Sc3C2Ge [P63/mmc], biaxially strained by -2.25% in the (11-20) plane | DFT-r2SCAN | electronic density of states near the Fermi level (within about 0.4 eV) 0.579 states/eV per atom | strain-induced change in total energy 7.389 meV atom⁻¹ | average in-plane stress (tensile positive) -3.850 GPa
C3H6N10Te3 [P1], at 2 GPa | DFT (LDA) | electronic density of states near the Fermi level (within about 0.4 eV) 0.140 states/eV per atom
LiZrCoPb [P4222] | DFT-r2SCAN | electronic density of states near the Fermi level (within about 0.4 eV) 0.408 states/eV per atom | spin polarisation of the electronic states near the Fermi level -9.57 % | highest spin magnetic moment among all atomic sites 1.312 μB | relative energy vs. F-43m ordering 130.5 meV atom⁻¹
Zr4S2Se5Te [P3m1], -1.5% biaxial strain in the (0001) plane, other dimensions held | SOGGA | electronic density of states near the Fermi level (within about 0.4 eV) 0.211 states/eV per atom
Ta2Zr2S6TeSe [Cm], in the Ta2Pt2S6TeSe lattice | DFT-PBEsol | electronic density of states near the Fermi level (within about 0.4 eV) 0.386 states/eV per atom
Ti2MoCo6Al3 [P4/mmm] | DFT-r2SCAN | electronic density of states near the Fermi level (within about 0.4 eV) 0.461 states/eV per atom | spin polarisation of the electronic states near the Fermi level 32.52 % | highest spin magnetic moment among all atomic sites 1.243 μB
NiAg8In5 [Amm2] | OFR2 | electronic density of states near the Fermi level (within about 0.4 eV) 0.346 states/eV per atom
ScCu7O12 [Im-3], +3% biaxial strain in the (110) plane, other dimensions held | DFT-r2SCAN | electronic density of states near the Fermi level (within about 0.4 eV) 0.415 states/eV per atom | strain-induced change in total energy 21.79 meV atom⁻¹ | average in-plane stress (tensile positive) 12.19 GPa
Ir3CuZn4 [Cmcm] | BEEF-vdW | electronic density of states near the Fermi level (within about 0.4 eV) 0.421 states/eV per atom
TaNb2SiC4 [P3m1], ordered P3m1 structure with 20% unlike-atom pairs | DFT-r2SCAN | electronic density of states near the Fermi level (within about 0.4 eV) 0.402 states/eV per atom | energy per atom referenced to the P3m1-ordered phase with 40% unlike pairs 3.139 meV atom⁻¹
MnO4 [P2/m], spins antiparallel between neighbouring (010) planes | DFT (LDA) | electronic density of states near the Fermi level (within about 0.4 eV) 0.646 states/eV per atom | highest spin magnetic moment among all atomic sites 1.045 μB
Al6Te7Se [Pm] | rev-vdW-DF2 | electronic density of states near the Fermi level (within about 0.4 eV) 0.206 states/eV per atom